Simulation summary

We ran r2SCAN meta-GGA on CoCu$_{4}$In$_{7}$ (space group No. 35) and found that its net magnetic moment μ is 0.12 μB per atom.
Measurements on TiS2 (P-3m1) find a formation enthalpy of -407.1 kJ/mol (hexagonal, 298 K). When 1T-titanium(IV) sulfide is calculated with rev-vdW-DF2, the enthalpy of formation is -1.47 eV/atom.
We ran r2SCAN+rVV10 on YInCl6 (space group C2/c) and found that its enthalpy of formation is -2.05 eV/atom.
We ran r2SCAN+D3(BJ) on C10H10Br2N2 (space group P-1) (at 4 GPa) (remark: doubtful: the cell isn't fully relaxed) and found that its cell volume per atom is 9.5 Å³ per atom.
We ran DFT (PBEsol) on CoNi2Al (space group P4/mmm) (on the lattice of CoNi2Ga) and found that its density of electronic states g(E) within roughly 0.2 eV on either side of the Fermi level is 1.061 states/eV per atom, its Fermi velocity averaged over the Fermi surface is 2.129 10⁵ m/s, its spin polarization P close to the Fermi level is -65.91 %, its maximum local spin moment is 1.138 μB, its magneto-crystalline anisotropy energy per atom (positive values indicate an easy axis) is 0.120 meV/atom and its MAE density (easy axis if positive) is 1.742 MJ/m³.
When Sc$_{2}$GaAlN$_{4}$ (space group No. 82) is calculated with DFT-LDA (remark: doubtful: it includes the strain energy of another functional's geometry), the enthalpy of formation is -1.51 eV/atom.
We ran HSE06 hybrid DFT on Y$_{2}$W (space group No. 139) (at 2 GPa) and found that its calculated E$_{gap}$ is 0.00 eV.
We ran r2SCAN meta-GGA on Ag$_{2}$C$_{3}$S$_{3}$ (space group No. 2) (on the lattice of Cu2C3S3) and found that its density of electronic states g(E) within roughly 0.4 eV on either side of the Fermi level is 0.172 states/eV per atom.
We ran BEEF-vdW on La2RhPt3Si4 (space group P-4m2) (remark: doubtful: it includes the strain energy of another functional's geometry) and found that its enthalpy of formation is -1.06 eV/atom.
When CdMgS$_{2}$ (space group No. 122) (on the lattice of PbMgS2) is calculated with WC, the harmonic average of the effective mass of holes over crystal directions is 0.469 mₑ.
We ran PET-OMat-S (machine-learned potential) on CsCd4Bi3 (space group P4/mmm) and found that its elastic tensor component C$_{44}$ is 1.66 GPa, its Poisson's ratio (Voigt–Reuss–Hill average) is 0.431, its longitudinal wave velocity of the polycrystalline aggregate is 1.695 km s⁻¹, its speed of sound (shear waves, polycrystal) is 0.591 km s⁻¹ and its Debye temperature (elastic) is 60.75 K.
When HfSn4S4Se6 (space group P3m1) (+1% biaxial strain in the (0001) plane) is calculated with r2SCAN+D3(BJ), the calculated E$_{gap}$ is 0.93 eV.
When Be3Zn3S4Te2 (space group P3m1) is calculated with HSE06 hybrid DFT, the cell volume per atom is 19.8 Å³ per atom.
When copper zinc tin sulfide (space group No. 82) (+0.8% biaxial strain in the (110) plane) is calculated with HSE06 hybrid DFT, the calculated minimum direct energy gap is 1.466 eV.
We ran r2SCAN meta-GGA on Cr$_{4}$Al$_{2}$SiC (space group No. 187) (remark: doubtful) and found that its density of electronic states g(E) within roughly 0.4 eV on either side of the Fermi level is 0.689 states/eV per atom, its spin polarization P close to the Fermi level is 5.16 % and its maximum local spin moment is 2.745 μB.
We ran DFT (PBEsol) on SbInO$_{3}$ (space group No. 8) (remark: doubtful: it relaxed to a cell whose proportions differ from the given one's by over 8%) and found that its harmonic average of the effective mass of holes over crystal directions is 1.887 mₑ, its modulus of rigidity (Hill average) is 24.68 GPa, its Young's modulus (Voigt–Reuss–Hill average) is 67.12 GPa, its median optical excitation energy is 6.427 eV and its Poisson's ratio (Voigt–Reuss–Hill average) is 0.360.
When In$_{2}$HfBr$_{2}$I$_{4}$ (space group No. 12) is calculated with HSE12s, the calculated minimum direct energy gap is 2.889 eV.
When tetragonal triuranium silicide is calculated with r2SCAN-L, the density of electronic states g(E) within roughly 0.2 eV on either side of the Fermi level is 2.127 states/eV per atom and the energy difference ΔE with respect to the Pm$\bar{3}$m phase is -24.49 meV/atom.
We ran DFT (PBEsol) on NbAg (space group P4/nmm) and found that its elastic tensor component C$_{13}$ is 106.5 GPa, its elastic tensor component C$_{33}$ is 226.8 GPa, its elastic tensor component C$_{44}$ is 74.90 GPa and its Poisson's ratio (Voigt–Reuss–Hill average) is 0.349.
We ran rVV10 on CIN (space group P4/nmm) and found that its cell volume per atom is 26.2 Å³ per atom.
We ran HSE06 hybrid DFT on InAl5As5Sb (space group Cm) (+1.6% uniaxial strain along [010]) and found that its calculated minimum direct energy gap is 1.759 eV, its total energy per atom referenced to zero strain is 1.970 meV/atom and its σ (uniaxial, tension positive) is 1.605 GPa.
We ran DFT-LDA on ThCr2Si2-type BaRh2As2 (space group I4/mmm) and found that its density of electronic states g(E) within roughly 0.2 eV on either side of the Fermi level is 0.713 states/eV per atom.
When YAuSnS3 (space group Cmcm) (+1.5% biaxial strain in the (001) plane) is calculated with r2SCAN meta-GGA, the harmonic average of the effective mass of holes over crystal directions is 0.383 mₑ, the total energy per atom referenced to zero strain is 2.690 meV/atom and the average in-plane normal stress (+ tensile, − compressive) is 1.204 GPa.
We ran r2SCAN meta-GGA on Ga$_{3}$Al$_{4}$P$_{6}$As (space group No. 160) and found that its enthalpy of formation is -0.64 eV/atom.